Calculated properties

## clean Ru(0001), full inhibitor layer of chlorotrimethylsilane (bound by SiMe3Cl → SiC3H8Cl* + ½ H2), 1.57 nm² cell, 1.9 molecules per nm²
r²SCAN+rVV10 results
remark: a denser layer of further products may form; a molecule has in effect broken; another form might fill its gaps
mean interatomic distance of the Si-Ru bonds to the surface: 2.34 angstrom
mean interatomic distance of the C-Ru bonds to the surface: 2.15 angstrom
mean interatomic distance of the Cl-Ru bonds to the surface: 2.52 angstrom
average Bader partial charge of the largest surface-bound fragment of a molecule: -0.40 e
change in the surface-normal dipole moment per cell compared with the uninhibited surface, positive if its positive end is on the vacuum side: 1.10 e Å